formula	symmetry	system	functional	result
orthorhombic C3 Hf4 N1	Cmmm	substitutional B on the N site (B_N), 1 of 4 replaced	DFT (PBEsol)	cell length a 6.505 Å; b lattice parameter 9.199 Å; unit-cell parameter c 3.254 Å; average of the 6 shortest interatomic distances from the doping site 2.329 Å; relative change in volume per atom 1.090 %
tetragonal C1 N1 Ti4	I-4m2	-	DFT (PBEsol)	cell length a 4.157 Å; unit-cell parameter c 8.803 Å; crystal density 4.748 g/cm^3; mean NN distance 2.056 Å; shortest nearest-neighbor distance 2.045 Å
tetragonal Fe2 Mn1 Ni2	I4mm	substitutional Co on the Fe site (Co_Fe) (next to 8 Fe and 4 Mn), 10% Co-doped	DFT (PBE)	cell length a 2.479 Å; unit-cell parameter c 17.61 Å; average of the 12 shortest interatomic distances from the doping site 2.464 Å; relative change in volume per atom 0.028 %
monoclinic Mo1 Si4 W1	P21/m	substitutional As on the Si site (As_Si) (next to 2 Mo, 5 Si and 3 W), 1 of 16 replaced	DFT (PBEsol)	cell length a 4.531 Å; b lattice parameter 4.538 Å; unit-cell parameter c 7.859 Å; average of the 10 shortest interatomic distances from the doping site 2.647 Å; relative change in volume per atom 0.971 %
tetragonal Hf1 O4 Zr1	I41/a	-	DFT (PBEsol)	cell length a 5.057 Å; unit-cell parameter c 10.34 Å
cubic Hf3 N4 Nb1	Pm-3m	substitutional S on the N site (S_N) (next to 6 Hf), 1 of 16 replaced	DFT (PBEsol)	cell length a 4.507 Å; average of the 6 shortest interatomic distances from the doping site 2.393 Å; relative change in volume per atom 2.970 %
hexagonal Nb1 S4 W1	P-6m2	substitutional P on the S site (P_S) (next to 3 W), 6.25% P-doped	PBE+D3(BJ)	cell length a 3.234 Å; unit-cell parameter c 11.87 Å; average of the 3 shortest interatomic distances from the doping site 2.429 Å; relative change in volume per atom -0.463 %
hexagonal Ge3 N8 Si3	P-6	substitutional O on the N site (O_N) (next to 3 Si), 1 of 16 replaced	DFT (PBE)	cell length a 7.958 Å; unit-cell parameter c 3.028 Å; average of the 3 shortest interatomic distances from the doping site 1.829 Å; relative change in volume per atom 2.057 %
orthorhombic Ge1 Sn1	Imm2	-	DFT (PBE)	cell length a 4.393 Å; b lattice parameter 13.13 Å; unit-cell parameter c 6.229 Å; crystal density 5.307 g/cm^3; mean NN distance 2.598 Å; minimum pair distance r_min (H atoms omitted) 2.504 Å
rhombohedral C2 Mo1 Si1	R3m	-	DFT (PBE)	cell length a 3.115 Å; unit-cell parameter c 16.76 Å; crystal density 5.238 g/cm^3; mean NN distance 1.938 Å; shortest nearest-neighbor distance 1.881 Å
tetragonal C4 Ta3 Ti1	P4/mmm	-	DFT (PBEsol)	cell length a 3.121 Å; unit-cell parameter c 8.818 Å
trigonal Pt1 Se1 Te1	P3m1	substitutional S on the Se site (S_Se), 1 of 9 replaced	DFT (PBE)	cell length a 3.938 Å; unit-cell parameter c 5.237 Å; average of the 3 shortest interatomic distances from the doping site 2.494 Å; relative change in volume per atom -0.482 %
wurtzite InN	P63mc	substitutional S on the N site (S_N), 1 of 18 replaced	DFT (PBE)	cell length a 3.617 Å; unit-cell parameter c 5.866 Å; average of the 4 shortest interatomic distances from the doping site 2.528 Å; relative change in volume per atom 3.289 %
hexagonal Al1 In2 O6 Sc1	P-6m2	-	DFT (PBEsol)	cell length a 3.363 Å; unit-cell parameter c 12.14 Å
trigonal Al3 Ga1 N4	P3m1	with +3% equibiaxial strain applied parallel to (0001)	DFT (PBEsol)	cell length a 3.224 Å; unit-cell parameter c 9.903 Å
trigonal Cr2 Mo1 N4 W1	P3m1	-	DFT (PBE)	cell length a 2.797 Å; unit-cell parameter c 10.89 Å